r2SCAN shifted to the HSE06 gap run on BaCl2·2H2O [P2_1/c] finished: direct optical absorption onset E_onset at 1 μm⁻¹ = 6.90 eV, theoretical absorption onset relative to the band gap = 0.06 eV, direct optical absorption onset E_onset at 10 μm⁻¹ = 7.66 eV, 589 nm absorption coefficient due to k-conserving transitions = 0.00 per μm, ideal solar cell efficiency η (thickness L = 0.5 μm, direct absorption) = 0.0 %
r2SCAN+rVV10 run on (H3O)2SiF6·2H2O [P2_1/c] finished: density of states effective mass for electrons = 0.55 m0, CB effective density of states at 300 K = 1e+19 per cm³, E_CB2 − E_CB1 = 1.43 eV, m_h* = 6.2 m0, hole density-of-states effective mass = 8.4 m0, effective density of states for holes at T = 300 K = 6.1e+20 per cm³